Computed values

At the r²SCAN+rVV10 level, a surface O atom (bonded to 2 Al, and to B of the adsorbate; 0.1 Å below the adsorbate-free surface's top heavy atom; one of 2 alike) beside the adsorbed product of the step O-H* + O-BCl2* → (O)2BCl* + HCl (earlier: BCl3 binds at O-H and loses Cl as HCl) on hydroxylated (0001) surface of α-Al₂O₃ with a bridging OH density of 15.3 nm⁻² (surface concentration Γ = 0.73 nm⁻²) (remark: the product may have lower forms) shows a smallest bond length d(O–Al) of 1.83 Å, a largest bond length d(O–Al) of 1.96 Å and an interatomic distance of the O-B bond (substrate to adsorbate) of 1.41 Å.